an O vacancy near the interface of SiO2 on Si(001), 1.3 Å into the amorphous SiO2 from interface 1, total charge 0, reaction: Si-Si + HF → Si-F + H-Si by r²SCAN (remark: one path at one site in one model; only H's modes are counted; not checked against measurements) → ΔE_ZPE‡ (forward, H) -0.135 eV, zero-point energy correction to the forward activation energy, with deuterium -0.095 eV, ZPVE correction to the reverse reaction barrier with H -0.109 eV, change in reverse barrier height due to zero-point energy, D case -0.077 eV, reaction ZPE change, products minus reactants, with ¹H -0.026 eV, ZPE correction to ΔE_rxn with D in place of H -0.018 eV
•N≡Ga3 center near the SiO2 interface with polar GaN surfaces, 0.9 Å into the GaN from interface 2, the N face, (000-1), of GaN against SiO2, total charge 0, reaction: N-H → bare N + H on a nearby anion by r²SCAN (remark: one path at one site in one model; the products have a lower arrangement; only H's modes are counted, with one too many at the saddle; not checked against measurements) → ΔE_ZPE‡ (forward, H) -0.113 eV, zero-point energy correction to the forward activation energy, with deuterium -0.080 eV, ZPVE correction to the reverse reaction barrier with H -0.089 eV, change in reverse barrier height due to zero-point energy, D case -0.063 eV, reaction ZPE change, products minus reactants, with ¹H -0.025 eV, ZPE correction to ΔE_rxn with D in place of H -0.018 eV
As dangling bond, one As, one Ga and one In backbond, near the Al2O3/In0.5Ga0.5As(001) interface with As-terminated In0.5Ga0.5As, 1.3 Å into the In0.5Ga0.5As from interface 1, the upper As-terminated (001) face of In0.5Ga0.5As against Al2O3, total charge 0, reaction: As• + NH3 → As-NH2 + H by r²SCAN (remark: one path at one site in one model; the released atom ends up bonded, not free; an end point may not be fully relaxed; may include a change elsewhere in the stack; more than one step, with one saddle converged; the path dips below its end; only H's modes are counted; not checked against measurements) → ΔE_ZPE‡ (forward, H) -0.189 eV, zero-point energy correction to the forward activation energy, with deuterium -0.134 eV, ZPVE correction to the reverse reaction barrier with H -0.047 eV, change in reverse barrier height due to zero-point energy, D case -0.033 eV, reaction ZPE change, products minus reactants, with ¹H -0.143 eV, ZPE correction to ΔE_rxn with D in place of H -0.101 eV
Si dangling bond back-bonded to three Si atoms near the HfO2/Si(001) interface, 0.7 Å into the Si from interface 2, the lower (001) face of Si against HfO2, total charge 0, reaction: Si-H + H2O → Si-OH + H2 by r²SCAN (remark: one path at one site in one model; an end point may not be fully relaxed; more than one step, with one saddle converged; the path dips below its end; only H's modes are counted, with one too many at the saddle; not checked against measurements) → ΔE_ZPE‡ (forward, H) -0.010 eV, zero-point energy correction to the forward activation energy, with deuterium -0.007 eV, ZPVE correction to the reverse reaction barrier with H 0.154 eV, change in reverse barrier height due to zero-point energy, D case 0.109 eV, reaction ZPE change, products minus reactants, with ¹H -0.164 eV, ZPE correction to ΔE_rxn with D in place of H -0.116 eV